Calculated properties

Calculations on the initial uptake of trichloro(cyclopentadienyl)hafnium after the inhibitor aniline (100 Pa; a layer with a one-molecule gap in each cell wherever it stays) on bare Cu(111) surface relative to amorphous SiO2 with 4.1 OH nm⁻² (under 10 Pa of precursor) with transition-state theory on r²SCAN+rVV10 (no better than guessing on published processes) (remark: this method missed its lab check on sticking probabilities; first steps on ideal surfaces, not a film's selectivity; one patch of a glass that a learned potential made; the slab has a lower form; this approach missed its lab check on selectivity; uptake on Cu(111) may be too low; uptake on SiO2 may be too low) yield a log10 of the uptake rate ratio of Cu(111) to SiO2 at 150 °C of -23.0 and a log10 of the uptake rate ratio of Cu(111) to SiO2 at 250 °C of -18.4.